rev-vdW-DF2 run on *Al(CH3)F → *Al(CH3) + *F over Rh(211) (remark: this method puts whole depositions too far uphill) finished: ΔE_rxn (species adsorbed separately) = 0.37 eV